Simulation summary

Calculations on H_i near the HfO2/InAs(001) interface with In termination (6.2 Å into the InAs from interface 1, the upper cation-terminated (001) face of InAs against HfO2, bonded to 1 As at charge +1, bonded to 1 In at charge -1) with HSE06 (remark: one site in one model; this method missed its lab check) yield an isotropic In-115 hyperfine coupling of the atom with the most spin (charge state 0) of 4112.2 MHz. With HSE06, we obtain for an H interstitial near the interface of fully strained In0.5Ga0.5As on InP(001) (depth 7.0 Å in InP from interface 1, P-bonded (1) at charge +1, In-bonded (1) at charge -1) (remark: one site in one model; this method missed its lab check) an isotropic In-115 hyperfine coupling of the atom with the most spin (charge state 0) of 3614.8 MHz.